Computed values

the gas-phase dissociation IrCp(CO)(PF3)⁺ → IrCp(CO) + PF3⁺ was studied in ωB97M-V//ωB97X-D3(BJ) (remark: not checked against measurements; a ground state's spin is unsure), where its energy change on dissociation at 0 K equals 6.95 eV.

Within ωB97M-V/SMD//B3LYP-D4, the Zr(OH)3-OSi(OH)3 + HF2⁻ reaction in water (Zr–O bond breaking, Zr silicate cluster model) (explicit solvation by 3 further H2O, 1 mol dm⁻³ etchant, mechanism in which the metal first coordinates the new ligand) (remark: this method missed its lab check; the change with temperature is unreliable; the metal has fewer neighbors than in many solids, so may react far more easily than its film; the metal may hold too few waters; ωB97M-V's barriers on metals are below measured ones; forms with a further bridge, which can be much lower, were left out) is found to have a Gibbs free energy barrier at 80 °C (largest rise from the reactants or any preceding minimum) of 55.6 kJ mol⁻¹ and a log₁₀(k_TST/s⁻¹) per bond (80 °C, [etchant] = 1 M) of 4.6.

Within r2SCAN, a Zn atom (neighbours O at 1.97, 2.09, 2.13 and 2.16 Å; H at 1.65 Å; nearest metal Zn at 3.03 Å; 1.65 Å from the defect) at an O vacancy holding one H (charge +1; as H on metal; the missing O was bonded to 2 Ga and 1 Zn; nearest metals Zn at 2.2 Å, Ga at 2.2 Å, Ga at 2.4 Å, Zn at 2.8 Å and Ga at 3.2 Å) in InGaZnO4 with an amorphous structure (remark: not checked against measurements; a learned potential made the glass; without the cell's charged background, about 0.2 eV higher per unit of positive charge; with the core hole its sign may differ) is found to have a Zn 1s binding energy shift without final-state effects, relative to the Zn average in the defect-free film of 0.11 eV and a ΔE_B(Zn 1s, initial state) with respect to the same site in the defect-free cell of 0.53 eV.

MoO2Cl2 adsorbed on a full inhibitor layer of bis(dimethylamino)dimethylsilane (bound by SiMe2(NMe2)2 + 2 H* → SiC4H13N* + C2H7N; 2.0 per nm²), less one molecule per cell, on amorphous WO3, OH coverage 4.1 nm⁻² (native WOx model) (1.46 nm² of surface per supercell) was studied in transition-state theory on r2SCAN+rVV10 (remark: not checked against measurements; one patch of a glass that a learned potential made; with estimated vibrations), where its Arrhenius activation energy of molecular desorption at 400 °C equals 1.39 eV, its log10 of the frequency factor for molecular desorption in s⁻¹ at 400 °C equals 17.9, its log10 of the molecular desorption rate constant in s⁻¹ at 250 °C equals 4.4, its log10 of the molecular desorption rate constant in s⁻¹ at 400 °C equals 7.5 and its log10 of the molecular desorption rate constant in s⁻¹ at 550 °C equals 9.3.

Within transition-state theory on r2SCAN+rVV10, methoxo(methyl)bis(methylcyclopentadienyl)hafnium adsorbed on a full inhibitor layer of (dimethylamino)trimethylsilane (bound by SiMe3(NMe2) + H* → SiC3H9* + C2H7N; 2.5 per nm²), less one molecule per cell, on amorphous HfO2 with 6.7 OH/nm² (A = 1.19 nm², P = 10 Pa) (remark: not checked against measurements; one patch of a glass that a learned potential made; with estimated vibrations) is found to have a log₁₀ of the equilibrium fractional surface coverage of the undissociated molecule at 250 °C, reactions excluded of -4.9.

Within r2SCAN (VASP), Y on Al's site at the intrinsic stacking fault on (111) in aluminum antimonide in F-43m (charge state 0) (remark: not checked against measurements) is found to have an E_seg at the site nearest the fault plane, negative for binding of -0.133 eV and a change in the fault energy per 1% of sites (of the Al sites, estimated for a dilute random solution) of -1.9 mJ/m².

Silicon-site chromium in GeSi3 in P-4m2 (ordered alloy, Wyckoff position 2g with 2 Si and 2 Ge neighbors at an average distance of 2.38 Å) was studied in HSE06 (remark: this method missed its lab check), where its most positive stable charge state equals 0.00 e and its lowest charge state that is stable equals -1 e.

Within r2SCAN, an added oxygen atom in amorphous Ta2N (single cell, lowest-energy site, Ta neighbors at 2.07, 2.11, 2.12 and 2.14 Å) (remark: a learned potential made the glass) is found to have a lowest of the three local vibrational mode (LVM) frequencies of O in the frozen host of 416 cm-1, a vibrational wavenumber of O in the frozen host (intermediate of three modes) of 459 cm-1 and an O vibrational frequency (frozen host, highest of three modes) of 590 cm-1.

Within r2SCAN, a Ga atom (bonded to 4 O; 3.69 Å from the defect) at interstitial H (charge +1; as a hydroxyl; nearest metals Ga at 2.4 Å, Ga at 2.5 Å, Ga at 2.5 Å, Ga at 2.7 Å and Ga at 2.8 Å) in Ga2O3 with an amorphous structure (remark: not checked against measurements; a learned potential made the glass; without the cell's charged background, about 0.2 eV higher per unit of positive charge; with the core hole its sign may differ) is found to have a Ga 1s binding energy shift without final-state effects, relative to the Ga average in the defect-free film of -0.15 eV and a ΔE_B(Ga 1s, initial state) with respect to the same site in the defect-free cell of -0.16 eV.

A Zn atom (bonded to 4 O; 3.59 Å from the defect) at an O vacancy holding two H (charge 0; as two H on metals; the missing O was bonded to 4 Zn; nearest metals Zn at 1.9 Å, Zn at 2.0 Å, Zn at 2.1 Å, Zn at 2.1 Å and Zn at 3.7 Å) in a-InGaZnO (In:Ga:Zn = 1:1:4) was studied in r2SCAN (remark: such values missed their lab check; a learned potential made the glass; includes a lasting rearrangement of the glass), where its ⁶⁷Zn C_Q equals 16.3 MHz and its EFG asymmetry parameter η equals 0.44.

Ni(cyclo[CCHCHCHCH])(NO)* → Ni(NO)* + cyclo[CCHCHCHCH]* on the Al/Ni-terminated NiAl(110) surface was studied in harmonic transition-state theory on rev-vdW-DF2 (remark: this method missed its lab check on barriers; the barrier may be too low, as DFT didn't follow the whole path; DFT didn't follow the whole path), where its log10 of the rate constant of the forward reaction in s⁻¹ at 200 °C equals -2.9, its log10 of the rate constant of the forward reaction in s⁻¹ at 300 °C equals 0.0, its log10 of the rate constant of the forward reaction in s⁻¹ at 400 °C equals 2.0 and its log₁₀(k_−1/s⁻¹), reverse step, per site with θ = 1 for each reacting adsorbate, T = 300 °C equals 4.8.

the reaction MoCl4(g) + 4 SiH3N(CH3)2(g) → MoSi2(s) + 4 HN(CH3)2(g) + 2 SiCl2(g) + 4 H2(g) was studied in ωB97M-V with measured sublimation enthalpies and rev-vdW-DF2's formation energy of the solid (remark: this method missed its lab check), where its ΔH(298 K) of reaction equals -1.22 eV.